First-principles data

r2SCAN run on PtGeSb [P21/c] finished: absorption of a small sphere in water (400 to 700 nm) = 6.6 μm²/μm³, absorption of a small sphere in water (700 to 1350 nm) = 2.6 μm²/μm³
r2SCAN + SOC run on MgGa2S4 [C2/c] finished: valence spin splitting = 0.00 meV, valence spin splitting coefficient α = 0.00 eV Å, conduction spin splitting = 0.00 meV, conduction spin splitting coefficient α = 0.00 eV Å